Calculated properties

At the r2SCAN on HSE06 geometries level, a manganese-for-silicon substitution in 3C-SiC (3C polytype, charge -2, spin 5/2, about Td symmetry, nucleus: C with 4 Si at 1.88 to 1.90 Å, 3.61 Å from the atom with the most spin, mean of 12 alike) (remark: in a test radical the isotropic part was over 25% off the all-electron value) shows an isotropic ¹³C hyperfine coupling a of 0.50 MHz and an axial ¹³C hyperfine coupling b (A∥ = a + 2b) of 0.36 MHz. According to r2SCAN on HSE06 geometries, Be on C's site next to Mg on C's site in C in Fd-3m (charge +1, spin 1/2, about Cs symmetry, nucleus: C with 3 C at 1.48 to 1.52 Å and 1 Mg at 2.02 Å, with the most spin, mean of 2 alike) (remark: in a test radical the isotropic part was over 25% off the all-electron value) has an isotropic ¹³C hyperfine coupling a of 92.4 MHz and an axial ¹³C hyperfine coupling b (A∥ = a + 2b) of 44.7 MHz.